Simulation summary

LaGa0.5Sc0.5O3/Y0.5Bi0.5LuO3 heterojunction grown on BaTiO3(001) | a dielectric-dependent hybrid + SOC | valence band offset ΔEv (positive if lower in Y0.5Bi0.5LuO3): -1.07 eV | calculated band gap of LaGa0.5Sc0.5O3: 6.51 eV | calculated band gap of Y0.5Bi0.5LuO3: 4.01 eV
P-3m1 CaZn2P2(10-11) on P-4m2 Si3Ge(110) [diamond structure (100)] | r2SCAN+rVV10 with HSE06 band edges | valence band offset ΔEv (positive if lower in Si3Ge): -0.207 eV | conduction band offset ΔEc (positive if lower in Si3Ge): 0.465 eV
trigonal Ho2O2Se(0001)/tetragonal CuGaS2(101) heterostructure | r2SCAN+rVV10 with HSE06 band edges (remark: 4f levels left out) | valence band offset ΔEv (positive if lower in CuGaS2): 0.192 eV | conduction band offset ΔEc (positive if lower in CuGaS2): 0.971 eV
hexagonal MgB2(10-11)/orthorhombic Ca2SnO4(111) junction | r2SCAN+rVV10 | minimum atom–atom distance between film and substrate: 1.43 Å | interfacial dipole: 0.856 eV
AgZr4 (I4/mmm, no. 139) | r²SCAN | net magnetic moment μ: 0.0 μ_B/atom
film of hexagonal MnAs(10-10) on trigonal Sm2O2S(01-11) | r2SCAN+rVV10 with HSE06 band edges (remark: this method failed a lab check: a barrier's change between two metals on one substrate; 4f levels left out) | n-type SBH: 1.87 eV | p-type SBH: 2.06 eV
In0.875Ga0.125As/In0.8125Ga0.1875As0.625P0.375 on InAs0.75P0.25(001) | HSE06 + SOC | conduction band offset ΔEc (positive if lower in In0.875Ga0.125As): 0.200 eV | valence band offset ΔEv (positive if lower in In0.8125Ga0.1875As0.625P0.375): 0.0660 eV | calculated band gap of In0.875Ga0.125As: 0.335 eV | calculated band gap of In0.8125Ga0.1875As0.625P0.375: 0.601 eV
Cu2AlBSe4 (I-4) | DD-r2SCANH with spin-orbit coupling | calculated band gap: 2.7 eV
BN/ZrNBr heterobilayer | r2SCAN+rVV10 with HSE06 band edges | conduction band offset ΔEc (positive if lower in ZrNBr): 3.39 eV
Gd3Si5 on top of InGaP2(001) | r²SCAN | areal energy density of the interface: -0.331 J/m^2
F-43m ZnTe(110) on Cmc21 Mg2PN3(100) | r2SCAN+rVV10 | separation work: 0.424 J/m^2 | minimum atom–atom distance between film and substrate: 1.93 Å | interfacial dipole: 0.951 eV
cubic ErMg(100)/tetragonal Ba2OTe(001) junction | r2SCAN+rVV10 (remark: this method failed a lab check: work of separation) | separation work: 0.624 J/m^2
cubic Au(110)/hexagonal Mg3BN3(10-12) junction | r2SCAN+rVV10 (remark: this method failed a lab check: work of separation) | separation work: 1.80 J/m^2
cubic SrPd2(100)/cubic Si(100) junction | r2SCAN+rVV10 | minimum atom–atom distance between film and substrate: 2.34 Å | interfacial dipole: -0.972 eV
tetragonal InGaAs2(100) [zincblende (110)]/tetragonal CuGaS2(110) heterostructure | r2SCAN+rVV10 with HSE06 band edges | valence band offset ΔEv (positive if lower in CuGaS2): 0.641 eV | conduction band offset ΔEc (positive if lower in CuGaS2): -0.984 eV
monoclinic Sc2Si2O7(110)/tetragonal AgGaSe2(101) junction | r2SCAN+rVV10 | separation work: 0.849 J/m^2 | minimum atom–atom distance between film and substrate: 1.91 Å | interfacial dipole: -0.754 eV